Calculated properties

[PBEsol, harmonic] ScCo3B2 in P6/mmm: lowest non-acoustic phonon frequency at Γ using the PBEsol functional (negative values denote imaginary modes) = 163 cm-1, highest Γ-point phonon frequency without LO-TO splitting (PBEsol) = 688 cm-1, lowest cell-doubling zone-boundary phonon frequency from PBEsol (imaginary frequencies given as negative) = -57 cm-1, most negative imaginary-mode wavenumber calculated with the PBEsol functional (0 if none) = -57 cm-1, upper edge of the PBEsol phonon spectrum = 726 cm-1
[r²SCAN+U] CoCrO(AsO4) in C2/c: largest atomic magnetic moment = 2.62 Bohr magnetons, μ_0M = 0.00 T, ferromagnetic stabilization energy relative to the lowest competing magnetic order = -11.4 meV per magnetic atom